Calculated properties

With HSE06, we obtain for the P-vacancy pair (P(Si)–v(Zr)) in zircon (ZrSiO₄) (charge 0, spin 1/2, about C1 symmetry, nucleus: O with 1 Si at 1.63 Å and 2 Zr at 2.13 to 2.33 Å, 2.76 Å from the atom with the most spin) (remark: this charge is never the stable one) an isotropic ¹⁷O hyperfine constant A_iso of -6.24 MHz, an anisotropic part b of the ¹⁷O hyperfine interaction (A∥ = a_iso + 2b) of -5.57 MHz, a Voronoi spin population of the atom of 0.029 electrons, a spin-up minus spin-down s occupation in the atom's PAW sphere of 0.001 electrons and a Np↑ − Np↓ in the atom's PAW sphere of 0.027 electrons.

Calculations on the recoil ejection of O from the surface of Ru(0001), with a quarter layer of O in hcp hollows (2×2) (kick along the outward normal to the O atom, which has 3 O-Ru bonds to the surface and is outermost, 1.01 nm² cell at 0 K) with r2SCAN+rVV10 on r2SCAN geometries (remark: the same calculation in r2SCAN missed its lab check on differences between elements' cohesive energies) yield an unrelaxed removal energy of neutral O (all atoms fixed) of 6.09 eV.

With ωB97X-D3(BJ), we obtain for the reactant complex of the gas-phase ligand exchange Ru(acac)3 + BH3 → RuH(acac)2 + BH2OC(CH3)(CHC(CH3)(O)) (doublet; acac: acetylacetonate) an entropy difference ΔS vs. free reactants (298 K, 1 bar) of -156.2 J/(mol K), a Hirshfeld group charge Q of the atoms originating from the first reactant of 0.38 e and a total spin population on the atoms of the first reactant of 0.99.

With r²SCAN, we obtain for hexagonal SiC (4H, P6₃mc) with 1.3×10²¹ Mg atoms/cm³ occupying 2.78% of the Si positions (periodic array of neutral dopants, site beside 4 C (quasi-cubic), at the undoped r2SCAN lattice, site symmetry 3m) (remark: not checked against measurements; another form is close in energy, and other methods may prefer it) a ⟨dNN⟩ around Mg of 2.099 angstrom, a shortest Mg nearest-neighbor distance of 2.096 angstrom, a max. Mg NN distance of 2.109 angstrom, a Mg off-centering distance of 0.03 angstrom, a spin magnetic moment per dopant atom of 2 μ_B and an average first-nearest-neighbor (1NN) distance at the host site prior to substitution of 1.885 angstrom.

With TASK on r2SCAN geometries, we obtain for BAs (F-43m) at a substitutional Se doping level of 5.7×10²⁰ cm⁻³ (As-site dopant fraction x = 1.56%) (periodic array of neutral dopants, at the undoped r2SCAN lattice, no spin-orbit coupling) (remark: not checked against measurements) an εF − εc for the undoped host with a jellium background at matched electron concentration of 0.205 eV.

With r2SCAN+rVV10//rev-vdW-DF2, we obtain for the reaction cyclo[CH(O)CHCHCHCH]* → CHCHCHCHCHO* on Pt(111) (remark: not checked against measurements) an energy change of the surface reaction, each species adsorbed on its own of -0.13 eV.

With rev-vdW-DF2, we obtain for the loss of one H atom from adsorbed CH₃NC(CH₃)NCH₂ to the Co/Si-terminated CoSi₂(110) surface, leaving CH₃NC(CH₃)NCH* and H* (remark: this method missed its lab check) an intrinsic activation energy of the surface step, from the adsorbed reactant of 0.90 eV and a TS energy vs. gas-phase reactant of -2.47 eV.

With r2SCAN on r2SCAN+rVV10 geometries, we obtain for a Cl atom (bonded to Sn, and to Hf of the surface; Cl-Sn 2.37 Å, Cl-surface Hf 2.92 Å) of intact adsorbed SnCl4 on hydroxylated monoclinic HfO2(-111), with 2.3 terminal OH and 2.3 bridging OH per nm² (coverage 0.76 per nm²) (remark: a bond of the surface opens) a Bader effective charge of chlorine in the ground state of -0.55 e, a final-state partial charge on Cl from Bader analysis, including the charge of the core hole of 0.08 e and a Bader electrons gained by the adsorbate upon core-hole creation (overestimates the charge transfer) of 0.19.